compound, symmetry, system, theory, result
LiIrSe2, P-3m1, at 4 GPa, PBEsol, volume 16.7 Å³ per atom
tetragonal ordered Sn0.5Ge1.5Pb3, "I-4m2, No. 119", (001) plane strained biaxially by +1.5%, r²SCAN, length of lattice vector a 4.665 Å; c-axis lattice parameter 32.78 Å; ρ 7.355 g/cc; avg. NN distance rNN 2.818 Å; shortest Sn nearest-neighbour distance 2.909 Å; longest Sn bond length in the first coordination shell 2.909 Å